DFT-r2SCAN gives indium diffusion by exchange with a vacancy in RuAl (#221) (Al-site substitutional–vacancy pair, vacancy also on the Al site) (remark: this method missed its lab check; a structure wasn't relaxed in its final electronic state; an upper bound; the vacancy wasn't relaxed in its final electronic state) a diffusion activation energy at constant vacancy concentration of 3.17 eV.
PBEsol + Landauer transport predicts that Mn substituting for Si at the (131) twin boundary in C54 TiSi2 (1.37 solute atoms per nm², with a the shortest axis and c the longest) (remark: the same calculation in r2SCAN missed its lab check on pure metals' clean boundaries; what a magnetic solute adds depends strongly on the functional; may not be converged) has a specific resistance for spin-up electrons of 3.74 fΩ m² and a spin-down specific resistance of 3.80 fΩ m².
rev-vdW-DF2 predicts that the reaction Sc(MeCp)* → Sc* + (MeCp)* on Sc/Si-terminated ScSi(010) (axes c < a < b) (remark: the saddle has no imaginary mode on a rigid slab; DFT didn't follow the whole path) has a dTS(Sc-C), breaking bond of 3.02 Å, a transition-state net Bader charge of the adsorbate of -0.36 e and a ZPE difference between transition state and initial state of 0.02 eV.
r2SCAN on HSE06 geometries gives Os(Sn) in rutile SnO2 (#136) (charge +1, spin 3/2, about D2h symmetry, nucleus: Os with 6 O at 1.96 to 1.98 Å, part of the defect and with the most spin) a spin density integrated over the atom's Voronoi cell of 2.014 electrons.
LAK on r2SCAN geometries predicts that an In atom (bonded to 5 O and 1 H; to 6 O without the defect; 2.19 Å from the defect) at an O vacancy holding one H (charge +1; as H on metal; the missing O was bonded to 4 In; nearest metals In at 2.0 Å, In at 2.0 Å, In at 2.3 Å, In at 3.6 Å and In at 3.6 Å) in amorphous In-Ga-Zn-O (In:Ga:Zn = 5:1:3) (remark: such values missed their lab check, which had only other elements; a learned potential made the glass) has a ¹¹⁵In quadrupolar coupling constant C_Q of 337 MHz.
DFT-PBEsol gives antipolar Pbca-HfO2 with 6.25% of the host cations replaced by yttrium and 1.56% of the oxygen sites left vacant to compensate (εxx = εyy = +2% referred to the polar phase's (111) plane, this phase's own lowest-energy orientation, one SQS realization, Hf30Y2O63) (remark: not checked against measurements) a pseudocubic lattice parameter, shortest axis of 5.086 Å, a median of the three pseudocubic lattice parameters of 5.104 Å and a long-axis lattice parameter of the pseudocubic cell of 5.261 Å.
rev-vdW-DF2 predicts that MeOH adsorbed on Pt(111), with a quarter layer of O in fcc hollows (2×2) (molecular adsorption, coverage 0.94 nm⁻²) (remark: not checked against measurements) has a ΔE_ads (negative means binding) of -0.63 eV.
RPBE on r2SCAN geometries gives a struck S lattice atom in WS2 (2H structure, 3-fold W coordination, 150 atoms per simulation cell, 0 K, r2SCAN+rVV10 lattice, initial velocity ≈3° from [10-10] and 65° from one of the atom's outgoing bond vectors, along a line missing the W 3.7 Å ahead by 1.4 Å, single 24.8 eV recoil event) (remark: not checked against measurements) a stored defect energy after relaxation of 6.44 eV.
r2SCAN with HSE06 band edges gives Co(i) in Dy2O3 (#206) (atoms exchanged with reservoirs of the pure elements) (remark: a lower state may be missing; the guest's 4f shell is frozen; not checked against measurements) an energy of defect formation with the Fermi level at the gap centre of 1.99 eV and a defect charge state q (EF at midgap) of 1 e.
ωB97X-D3(BJ) gives the product complex of the gas-phase ligand exchange Ir(acac)(cod) + TiCl4 → Ir(cod)Cl + Ti(acac)Cl3 (singlet; acac: acetylacetonate, cod: 1,5-cyclooctadiene) a separation of the titanium and oxygen atoms between which the reaction forms a bond of 1.89 Å and a bond order (Mayer) of the Ti–O bond formed on going from reactants to products of 1.27.
r2SCAN+rVV10//rev-vdW-DF2 predicts that the reaction Ru(C6H6)(tmm)* → Ru(cyclo[CCHCHCHCHCH])(tmm)* + H* on Ru(0001) precovered with 7.5 CO per nm² (1.59 nm² cell, tmm: trimethylenemethane) (remark: the same calculation in rev-vdW-DF2 missed its lab check on clean surfaces' barriers) has an activation energy from the adsorbed reactant of 0.89 eV and a transition-state energy relative to that on the clean surface, both referenced to the gas phase of 0.12 eV.
DD-PBE0 on HSE06 geometries gives the S(O)–In(Ga) pair in monoclinic Ga2O3 (charge +1, spin 1/2, on the O site with 3 Ga at a mean 1.91 Å and the Ga site with 6 O at a mean 2.00 Å, about C1 symmetry, nucleus: Ga with 6 O at 1.92 to 2.06 Å, 3.17 Å from the atom with the most spin) (remark: this charge is never the stable one; the isotropic part lacks core polarization) a ⁶⁹Ga isotropic hyperfine coupling of -27.2 MHz and a dipolar hyperfine coupling T(⁶⁹Ga) (A∥ = A_iso + 2T) of -0.49 MHz.
rev-vdW-DF2//r2SCAN+rVV10 predicts that the reaction Ca* + Htfac(g) → Ca(tfac)* + H* (on O) (tfac = trifluoroacetylacetonate) at a top Ca atom (originally bonded to 5 O) on bare CaO(100) (1.37 nm² cell) (remark: not checked against measurements) has a reaction energy of the ligand's uptake of -2.25 eV.
DFT-r2SCAN predicts that an O atom (bonded to 3 In and 1 Ga; 2.78 Å from the defect) at interstitial H (charge -1; as H on metal; nearest metals In at 2.0 Å, In at 2.0 Å, Ga at 3.0 Å, Ga at 3.2 Å and In at 3.5 Å) in amorphous indium-gallium oxide (2:1 In:Ga) (remark: such values missed their lab check; a learned potential made the glass; usually not the lowest form at this charge; includes a lasting rearrangement of the glass) has a ¹⁷O quadrupole coupling C_Q (eQV_zz/h) of 2.48 MHz and an electric-field-gradient (EFG) asymmetry η of 0.65.
r2SCAN molecular dynamics gives one impact of a neutral 50 eV Ar atom on chlorinated monoclinic-phase HfO2(-111), 2.3 nm⁻² terminal Cl plus 6.9 nm⁻² bridging Cl (normal incidence, b(Cl) = 0.48 Å and b(Hf) = 1.72 Å, with Cl 1.1 Å above and Hf 0.6 Å below the top, Ts = 0 K) (remark: not checked against measurements; one trajectory, not a mean) a reflected Ar kinetic energy of 3.01 eV, a retained energy fraction of reflected Ar of 6.0 %, an angle of emergence of the backscattered Ar from the normal of 9 deg and a deflection angle of the reflected Ar from its incoming direction of 171 deg.
PBEsol on r2SCAN geometries predicts that silver diffusion by exchange with a vacancy in PtAl2 (#225) (substitutional on the Al site, paired with an Al vacancy, chemical potentials limited by the elemental phases or spontaneous vacancy formation, competing compounds neglected) (remark: the same calculation in r2SCAN missed its lab check; diffusion in real samples may be far faster) has a diffusion activation energy at the equilibrium vacancy concentration under Pt-rich conditions of 2.09 eV and a diffusion activation energy at the equilibrium vacancy concentration under Al-rich conditions of 3.39 eV.
LAK ΔSCF on r2SCAN geometries predicts that an O atom (of a hydroxyl; neighbours Zn at 1.99 Å (which has 5 O), Zn at 2.03 Å (4 O), Zn at 2.15 Å (5 O); H at 0.967 Å; 0.97 Å from the defect) at interstitial H (charge +1; as a hydroxyl; nearest metals Zn at 2.2 Å, Zn at 2.3 Å, Zn at 2.5 Å, Zn at 2.8 Å and Zn at 2.9 Å) in amorphous indium-zinc oxide (1:5 In:Zn) (remark: a learned potential made the glass; without the cell's charged background, about 0.2 eV higher per unit of positive charge) has an EB(O 1s) − ⟨EB(O 1s, defect-free film)⟩ of 1.81 eV.
DFT-r2SCAN predicts that the Mg(Ga)–B(Ga) pair in GaAs (charge state -1) (remark: such values missed their lab check, which had only other elements; one k-point can split like atoms by about 0.3 eV) has an initial-state shift in Ga 2p core-electron binding energy (ΔCEBE) from its perfect-crystal value, for a single atom 3.3 Å from the defect center of -0.20 eV, an initial-state shift in Ga 2p core-electron binding energy (ΔCEBE) from its perfect-crystal value, for a single atom 3.4 Å from the defect center of -0.20 eV, an initial-state shift in Ga 2p core-electron binding energy (ΔCEBE) from its perfect-crystal value, for a single atom 4.4 Å from the defect center of -0.13 eV, an average change in gallium 2p binding energy from its perfect-crystal value for 2 atoms 4.5 Å from the defect center (initial-state approximation) of -0.30 eV, an average change in gallium 2p binding energy from its perfect-crystal value for 3 atoms 5.2 Å from the defect center (initial-state approximation) of -0.09 eV and an average change in gallium 2p binding energy from its perfect-crystal value for 2 atoms 5.3 Å from the defect center (initial-state approximation) of -0.30 eV.
HSE06 on r2SCAN geometries predicts that a Zn atom (bonded to 4 O at 1.92 to 1.99 Å) in amorphous gallium-zinc oxide (1:5 Ga:Zn) (undefected host, quenched structure no. 5) (remark: such values missed their lab check; a learned potential made the glass) has a C_Q(⁶⁷Zn) of 11.1 MHz.
r2SCAN-D4//ωB97X-D3(BJ) gives the gas-phase ligand exchange Rh(MeCp)(chd) + AlCl3 → Rh(chd)Cl + Al(MeCp)Cl2 (chd: 1,3-cyclohexadiene) (remark: not checked against measurements; one step's saddle wasn't found in DFT) a TS enthalpy at 298 K relative to separated reactants (singlet pathway, step 1 of 2) of -24.1 kJ mol⁻¹.
rev-vdW-DF2 gives the band of the Si-O stretch of OH bonded to Si (one mode per cell) at the reacting site after the step O-SiMe3* + GaMe3 → O-GaMe2* + SiMe4 (earlier: SiMe3(NMe2) binds at O-H and loses NMe2 as HNMe2) on OH-terminated α-cristobalite SiO2(101) with 4.9 single Si-OH groups per nm² (1.6 nm² surface cell) (remark: the product may have lower forms) an avg. bond length (stretching bonds) of 1.642 Å.
PBE0-D3(BJ)//ωB97X-D3(BJ) gives an intermediate of the gas-phase oxidative addition Ir(hfac)(CO) + CH4 → IrH(hfac)(CH3)(CO) (singlet, with both the old and the new bonds; hfac: hexafluoroacetylacetonate) (remark: not checked against measurements) a H_rel (298 K, separated reactants as zero) of -97.2 kJ mol⁻¹.
PBEsol on r2SCAN geometries gives Bi(Si) in NbSi2 (#180) (remark: not checked against measurements) a Bi impurity formation energy, referenced to bulk Bi and bulk Si of 2.90 eV.
r2SCAN with half a core hole predicts that an O atom (neighbours Zn at 1.94 Å (which has 3 O), Zn at 2.01 Å (4 O), Zn at 2.02 Å (4 O), Zn at 2.15 Å (4 O); 1.52 Å from the defect) at an O vacancy (charge +2; the missing O was bonded to 4 Zn; nearest metals Zn at 1.8 Å, Zn at 1.9 Å, Zn at 2.0 Å, Zn at 2.1 Å and Zn at 3.0 Å) in amorphous indium-zinc oxide (1:3 In:Zn) (remark: such values missed their lab check; a learned potential made the glass) has an O K-edge NEXAFS onset shift referenced to the same atom without the defect of -0.17 eV and an O K-edge XAS centroid shift vs. the same atom in the defect-free structure of -0.37 eV.